PET-MAD-S 1.6 (machine-learned potential) gives Rb2LiOCl in P4/mmm (remark: without LO-TO splitting) a highest-frequency Γ mode without LO–TO splitting of 688 cm-1.

HSE predicts that BaSb2O6 in P4/mmm (+1% biaxial strain in the (001) plane) has a lowest zone-center optical phonon frequency (negative if imaginary) of 122.5 cm-1.